* Sc₆AlFeO₂ (space group No. 225): rev-vdW-DF2 magnetization M 0.22 μ_B/atom
* NiSe₂ (space group No. 164), (0001) plane strained biaxially by +1.2%: HSE06+D3(BJ) calculated band gap E_g 0.00 eV
* GaAl3N3P (space group P3m1): rVV10 lowest optical-branch frequency at the BZ center (negative for an imaginary mode) 53.68 cm-1
* Na₂CdSiSe₄ (space group No. 82): r2SCAN+D3(BJ) lowest optical-branch frequency at the BZ center (negative for an imaginary mode) 43.00 cm-1, mean high-frequency relative permittivity 4.663, n_∞ (orientational average) 2.159, optical birefringence (extraordinary minus ordinary) -0.007
* Zn₄SeTe₃ (space group No. 166), with the lattice vectors of Sn₄SeTe₃: PBEsol mean nearest-neighbor separation 2.922 angstrom, average of the 6 shortest interatomic distances from the Zn site 3.123 angstrom
* ScCo₄Zn (space group No. 216), ε_[111] = +4.5%, uniaxial: r2SCAN lowest optical-branch frequency at the BZ center (negative for an imaginary mode) 114.1 cm-1
* wurtzite AlP (space group No. 186), (0001) plane strained biaxially by -1.6%: PBEsol (remark: without LO-TO splitting) highest optical phonon frequency at Γ 447 cm-1
* In2Al3As5 (space group I-4m2), on the lattice of Ga2Al3As5: rVV10 calculated band gap E_g 0.88 eV
* Be₂Zn₅S₄Se₃ (space group No. 160): SOGGA calculated band gap E_g 1.64 eV
* In₄Ga₂P₃As₃ (space group No. 156), at 3 GPa: GW (G0W0@HSE06) calculated E_g^dir 1.206 eV
* BSi₂P (space group No. 122), at 6 GPa: vdW-DF3-opt1 lowest optical-branch frequency at the BZ center (negative for an imaginary mode) 193.0 cm-1
* Cs₂SeS₂ (space group No. 36): r2SCAN+D3(BJ)-ATM mean high-frequency relative permittivity 3.982, n_∞ (orientational average) 1.996
* HfZn₅ (space group No. 65): MACE-MPA-0 (machine-learned potential) mean atomic volume 15.9 Å³/atom
* KLi2Bi (space group Pmmn): PBEsol electron effective mass m* 0.10 m_e
* MoPd₃Zn₂ (space group No. 123): LDA DOS within ~0.2 eV of E_F 0.501 states/eV per atom
* Y₂Au₂Ga (space group No. 65): HSE06 bulk modulus K 79 GPa
* SrPtCuZn (space group No. 160): HISS+SOC mean atomic volume 21.9 Å³/atom
* Mg₂Hf₂GeO₈ (space group No. 5): r2SCAN+D3(BJ)-ATM static dielectric constant 14.3
* Ag₂Se (space group No. 63): HSE06 DOS within ~0.2 eV of E_F 0.077 states/eV per atom
* TaNbMoP₃ (space group No. 146): TM (remark: doubtful: it includes the strain energy of another functional's geometry) E_f -0.93 eV atom⁻¹
* PbSnSSe (space group No. 25): TASK calculated E_g^dir 0.322 eV
* CaMn₂Sb₂ (space group No. 11): r2SCAN (remark: doubtful: it relaxed to a cell whose proportions differ from the given one's by over 8%) E_f -0.54 eV atom⁻¹
* Ba₂Cu₃AgO₄ (space group No. 12), ε_[010] = +2%, uniaxial: HSE06 calculated E_g^dir 2.764 eV
* MgCdZn₂Te₃S (space group No. 8): r2SCAN (remark: doubtful) static dielectric constant 10.2